alpha-GeTe (R3m), +1.6% biaxial strain in the (0001) plane by PBEsol => lowest optical phonon at the zone centre (negative if imaginary) 55.00 cm⁻¹
VC2 (P6/mmm), on the lattice of VB2 by PBE => lowest optical phonon at the zone centre (negative if imaginary) -500.6 cm⁻¹